Computed values

## [Pb(C2H3O2)2(H2O)] species in an aqueous medium, roughly square pyramidal, singlet, ligand bound by 4 carboxyl O; ligand, in any protonation state: acetate
B3LYP-D4/C-PCM with no outer waters results
bond distance from lead to the nearest carboxyl oxygen of the ligand: 2.400 Å
longest bonded Pb–O(carboxy) distance: 2.758 Å
Pb–O(water) bond distance: 2.622 Å